DFT results

crystal & space group & case & functional & remark & result \\
\hline
Ti3Zn2O8 & C2/m & Sb-on-Zn substitution, site fraction 1/4 & HSE06 & - & lattice constant a 10.83 Å; length of lattice vector b 5.942 Å; c 5.066 Å; average distance from the impurity site to the 4 nearest atoms 2.142 Å; ΔV/V (per-atom volumes) 3.937 % \\
NiMn3 & I4/mmm & - & PBEsol & doubtful & lattice constant a 3.498 Å; c 6.884 Å \\